Computed values

formula	case	functional	remark	distance from Al to its nearest bonded O neighbour [angstrom]	largest bond length d(Al–O) [angstrom]	bond length between surface Al and adsorbate O [angstrom]
hydroxylated α-Al2O3(1-102), with 4.1 terminal OH and 4.1 bridging OH per nm²	surface Al atom (bonded to 5 O, and to O of the adsorbate; 1.7 Å below the adsorbate-free surface's top heavy atom) beside intact adsorbed acetic acid, coverage 0.82 per nm²	r2SCAN+rVV10	a bond of the surface opens	1.78	2.03	1.96